## zinc telluride [F$\bar{4}$3m, cubic], Be$_{\mathrm{Zn}}$ center
r²SCAN+rVV10 with HSE06 band edges results
only stable charge: 0.00 e